Computed values

PBEsol run on FePdSe2Te2 (P2/m) finished: net spin moment = 0.1 μB/atom
r²SCAN+D3(BJ) run on CdCl2Cs2F2 (P4/mmm) finished: mean atomic volume = 28 Å³ per atom